First-principles data

Formula; Symmetry; Case; Method; Remark; Result
In2Ga3AsSb4; Cm; Ge substituting for In (next to 2 As and 2 Sb), 16.7% Ge; PBEsol; -; theoretical ε(lowest unoccupied) − ε(highest occupied) 0.000 eV
HgZnTe2; P-4m2; Bi substituting for Te, 25% Bi-doped; PBE; -; theoretical ε(lowest unoccupied) − ε(highest occupied) 0.000 eV
In4AsN3; P-43m; neutral antisite As on the In sublattice, 32-site supercell; PBE; -; theoretical ε(lowest unoccupied) − ε(highest occupied) 0.000 eV
cesium tetrabromopalladate; P4/mmm; S substituting for Br, 1 of 16 replaced; SCAN; -; theoretical ε(lowest unoccupied) − ε(highest occupied) 0.749 eV
Li6SbAs; R-3m; neutral As vacancy, 32-atom cell; HSE06; -; "theoretical ε(lowest unoccupied) − ε(highest occupied) 0.000 eV; max. atomic spin moment ms 0.021 Bohr magnetons"
Ga5Al2As7; Cm; neutral Ga vacancy (site 4 of 5), 42-atom cell; LDA; -; theoretical ε(lowest unoccupied) − ε(highest occupied) 0.000 eV
WMoS4; P-3m1; neutral W self-interstitial, 36-site supercell; r2SCAN+rVV10; doubtful: the moment doesn't fit the electron count, so bands are partly filled on this k-mesh; theoretical ε(lowest unoccupied) − ε(highest occupied) 0.000 eV
W4SeTe7; Pm; neutral W vacancy (site 1 of 4), 24-site supercell; rVV10; -; theoretical ε(lowest unoccupied) − ε(highest occupied) 0.045 eV
In2PAs; Cm; Sn substituting for In (site 6 of 6), 8.33% Sn; PBE; -; theoretical ε(lowest unoccupied) − ε(highest occupied) 0.000 eV
Ge5Si3; Cm; -; GFN1-xTB (tight binding); -; theoretical ε(lowest unoccupied) − ε(highest occupied) 0.032 eV
W3MoS8; Imm2; neutral W vacancy (site 1 of 2), 24-site supercell; vdW-DF-cx; doubtful: the moment doesn't fit the electron count, so bands are partly filled on this k-mesh; theoretical ε(lowest unoccupied) − ε(highest occupied) 0.000 eV
gamma-indium(II) selenide; R3m; Cd substituting for In (site 1 of 2), 1 of 14 replaced; PBEsol; -; theoretical ε(lowest unoccupied) − ε(highest occupied) 0.000 eV
Ge2SSe3; C2; As substituting for Se (site 1 of 2), 16.7% As; PBE; -; theoretical ε(lowest unoccupied) − ε(highest occupied) 0.110 eV
SnSi3; P2/m; P substituting for Si (next to 2 Si and 2 Sn), 8.33% P-doped; PBEsol; -; theoretical ε(lowest unoccupied) − ε(highest occupied) 0.000 eV
Rb2MoAgCl6; Fm-3m; neutral interstitial O atom, 30-site supercell; PBEsol; doubtful: the moment doesn't fit the electron count, so bands are partly filled on this k-mesh; "theoretical ε(lowest unoccupied) − ε(highest occupied) 0.000 eV; theoretical largest energy gap near the Fermi level 0.480 eV"
GeSi6; Cm; neutral Ge vacancy (site 1 of 2), 42-site supercell; r2SCAN; -; theoretical ε(lowest unoccupied) − ε(highest occupied) 0.000 eV